First-principles data

Formula; Space group; System; Theory; Result
wadsleyite (Mg₂SiO₄); -; As_Si, substitution level 1/4; sX-LDA; "calculated gap between filled and empty levels 1.745 eV; net spin moment of the cell 1 μB; largest spin moment on one atom 0.239 μB"
Li4Sr4Bi3Sb; I4mm; -; DFT-PBEsol; volume 28.1 Å³ per atom